planar-constrained hexagonal h-AlN with 16.7% of the cations replaced by Be and 16.7% by Sn (zero stress, one Al32Be8Sn8N48 special quasirandom structure (SQS)) was studied in DFT (PBEsol) (remark: not checked against measurements), where its unit-cell dimension a equals 3.283 Å and its cell length c equals 4.428 Å.
Within LAK with a full core hole on r²SCAN geometries, an O atom (neighbours In at 2.12 Å (which has 6 O), In at 2.15 Å (5 O), In at 2.16 Å (6 O), In at 2.22 Å (6 O)) in indium zinc oxide (amorphous, 5 In per 1 Zn) (defect-free, melt-quenched sample 1, broadened by 1 eV, energy scale aligned to the experimental peak of ZnO) (remark: not checked against measurements; a learned potential made the glass) is found to have a cross section at the 1st of 2 maxima in the O K-edge NEXAFS spectrum of 1.01 Mb and a σ_abs at O K-edge peak 2 of 2 of 0.92 Mb.
Hf-site W in HZO (Pc) (polar orthorhombic phase, Hf and Zr in alternate (001) planes, charge +1, spin 1/2, about C1 symmetry, nucleus: Zr with 7 O at 2.02 to 2.27 Å, 3.42 Å from the atom with the most spin) was studied in PBEsol on HSE06 geometries (remark: hardly checked against measurements for such a metal; the isotropic part lacks core polarization), where its ⁹¹Zr dipolar hyperfine term T (A∥ = a_iso + 2T) equals -0.89 MHz.
diffusion of the Ir self-interstitial along the coincidence interface of IrAl(110) with Ta-terminated WC-type TaN(0001) (domain-matched at 9:16 surface unit cells, 5.9° twist, TaN carrying strains of -0.4% and -4.2%) was studied in RPBE (remark: the same calculation in r2SCAN missed its lab check; an idealized interface), where its E_seg relative to the same defect in bulk IrAl (negative = bound) equals -2.94 eV.
Within r2SCAN meta-GGA, Se-site P in 2H-tungsten diselenide (total spin moment of 1 μB in the 0 charge state and 0 μB in the -1 charge state) (remark: depends on the cell's size; such values missed their lab check) is found to have a full width at half maximum of the emission band at 0 K for electron capture at charge 0 of 0.05 eV and an emission linewidth at 0 K for hole capture by the -1 charge state of 0.04 eV.
Within DD-RSH-CAM, Pt on Hf's site in 1T-HfS2 (P-3m1) is found to have a nearest-neighbour Pt–S distance, charge state 0 of 2.42 Å, a distance of the Pt atom from the lattice site, charge 0 of 0.00 Å, a nearest-neighbour Pt–S distance, charge state -1 of 2.41 Å, a distance of the Pt atom from the lattice site, charge -1 of 0.00 Å, a nearest-neighbour Pt–S distance, charge state -2 of 2.38 Å and a distance of the Pt atom from the lattice site, charge -2 of 0.06 Å.
A Zn atom (bonded to 4 O at 1.83 to 2.08 Å; 4.0 Å from the defect's centre; 2.4 Å into the amorphous InGaZnO4 from the interface) at C on O's site with added H (charge +7; 4.6 Å into the amorphous InGaZnO4 from the interface) in a stack of amorphous InGaZnO4 with an amorphous Al2O3 overlayer was studied in HSE06 ΔSCF (remark: atoms' shifts narrowly missed their lab check; one small model of the interface; includes a wider rearrangement of the stack; an unsure alignment; atoms move off their sites), where its change in the same atom's Zn 2p binding energy on introducing the defect equals 1.18 eV.
The ligand transfer F* + SiCl4 → Cl* + SiFCl3, which hands Cl to a top Ga atom (originally bonded to 5 F) on amorphous GaF3 model (A = 1.39 nm² per surface cell) was studied in transition-state theory on rev-vdW-DF2//r²SCAN+rVV10 (remark: r2SCAN+rVV10 missed its lab check on barriers; one site of one small amorphous model), where its log10 of the rate per vacant site in s⁻¹ for barrier crossing from the gas phase, 1 Torr and 150 °C equals 0.0, its log10 of the rate per vacant site in s⁻¹ for barrier crossing from the gas phase, 1 Torr and 250 °C equals 0.1, its log10 of the rate per vacant site in s⁻¹ for barrier crossing from the gas phase, 1 Torr and 350 °C equals 0.2, its log10 of the unimolecular rate constant in s⁻¹ at 150 °C, adsorbed state to transition state equals 6.4, its log10 of the unimolecular rate constant in s⁻¹ at 250 °C, adsorbed state to transition state equals 7.4 and its log10 of the unimolecular rate constant in s⁻¹ at 350 °C, adsorbed state to transition state equals 8.0.
The B–Ga complex (B_Si–Ga_Si) in 4H-silicon carbide (P63mc) (4H polytype, charge 0, on the Si site with 4 C at 1.89 to 1.90 Å, atom: B with 4 C at 1.63 to 2.10 Å, part of the defect) was studied in PBEsol ΔSCF on r²SCAN geometries (remark: such values missed their lab check, which had only other elements), where its B 1s core-level binding energy shift relative to substitutional B on the Si site in charge state -1 equals 0.50 eV.
Within DD-r²SCAN, Ga-site Sb in cubic gallium arsenide (total spin moment of 1 μB in the +1 charge state and 0 μB in the 0 charge state) (remark: such values missed their lab check) is found to have a vertical emission energy for radiative capture of an electron by the defect in charge state +1 of 0.12 eV, an optical ionization energy (vertical) for electron detrapping from charge 0 of 0.39 eV, a vertical emission energy for radiative hole capture at charge state 0 of 0.96 eV and a vertical photoionisation energy for hole release from charge state +1 of 1.23 eV.
The reaction O(surface) + 2 HBr(g) → 2 Br(surface) + H2O(g) on Br-substituted a-Al2O3 (initially bare, 2.7 O nm⁻² replaced, 2 Br for each) (A = 1.11 nm² per surface cell) was studied in rev-vdW-DF2//r²SCAN+rVV10 (remark: not checked against measurements; a rebuilt layer, which a real surface needn't reach; one patch of a glass that a learned potential made), where its mean differential reaction energy over the range from zero to this coverage equals -1.28 eV and its average reaction energy from 0.9 per nm² to this coverage equals -0.93 eV.
Within HSE06 ΔSCF on r²SCAN+rVV10 geometries, a C atom (in C5H13OSi; bonded to 3 H and C; one of 2 alike) of the adsorbed product of the step O-SiMe2(NMe2)* + iPrOH → O-SiMe2(OiPr)* + HNMe2 (earlier: SiMe2(NMe2)2 binds at O-H and loses NMe2 as HNMe2) on SiO2(101) (α-cristobalite, single SiOH: 4.9 nm⁻²) (surface coverage 0.61 nm⁻²) (remark: not checked against measurements; the product may have lower forms) is found to have a C 1s BE shift relative to C bonded to 3 H and C in isolated gas-phase IPA, 2-atom average of -0.12 eV.